Simulation summary

r2SCAN+U gives Rb3V2Cl2F5 (space group I4/mmm) a principal EFG component Vzz at the V site of -1.33 ×10²¹ V/m², an EFG asymmetry parameter η at the V site of 0.00, a magnitude of e²qQ/h at the V site of 1.68 MHz, a V NQR frequency ν_NQR (highest line) of 0.359 MHz, a principal EFG component Vzz at the Cl site of 6.45 ×10²¹ V/m² and an EFG asymmetry parameter η at the Cl site of 0.00.
r2SCAN predicts that BaAu6Zn12 (space group R-3m) has a DOS at EF of 0.27 per eV per atom.
r2SCAN+SOC predicts that C10H9ClN4S (space group P-1) has a valence-band spin splitting of 0.00 meV, a linear-in-k valence-band spin-splitting parameter of 0.00 eV Å, a spin-splitting energy ΔE (CB) of 0.00 meV and a spin-splitting parameter α of the conduction band of 0.00 eV Å.
r2SCAN gives Y4Rh2CuGa (space group P4/mmm) a plasma frequency of 4.84 eV, a root-mean-square Fermi velocity of 5.62 ×10⁵ m/s, a ρ·λ of 12.2 ×10⁻¹⁶ Ω m², a lowest free-carrier plasma energy of 4.70 eV, a largest principal plasma frequency of 4.91 eV and a figure of merit ρλ along the optimal transport axis of 11.7 ×10⁻¹⁶ Ω m².
r2SCAN+rVV10 predicts that BaCa2PuCl8 (space group P2/m) has a conduction-band effective mass of 0.80 mₑ.
r2SCAN gives Sc8PtIn3 (space group P63mc) a n(In 5p) per atom summed over filled states of 2.9 and a band center ε_5p − EF of occupied In states of -2.08 eV.
r2SCAN predicts that Ba4SrAl5Sn (space group P-6m2) has a bulk modulus of 33 GPa.
r2SCAN predicts that Hf15SiO32 (space group P1) has a closest Si–O contact distance of 1.72 Å and a closest Hf–O contact distance of 2.00 Å.
r2SCAN gives Ca4Sn2N (space group I4_1/amd) a reflectance at 450 nm of 46 %, a reflectance at 550 nm of 43 %, a reflectance at 633 nm of 44 % and a reflectance at 650 nm of 44 %.
r2SCAN gives Ti8Sn2Sb (space group C2/m) a DOS at EF of 0.56 per eV per atom.
r2SCAN predicts that Au5Zn5Al2 (space group R-3m) has a volume-normalised absorption cross-section of a small spherical particle in water over 400–700 nm of 11 μm²/μm³ and a volume-normalised absorption cross-section of a small spherical particle in water over 700–1350 nm of 2.7 μm²/μm³.
r2SCAN predicts that Zr3FeCo8 (space group R3m) (remark: metallic, and in good metals electrons carry most of the heat) has a bulk-to-shear modulus ratio of 2.51, a vl of 5.65 km/s, a sound velocity vT (shear mode) of 2.88 km/s, a mean sound speed of 3.23 km/s, a Debye temperature of 405 K and a minimum lattice thermal conductivity κ_min of 1.1 W/(m·K).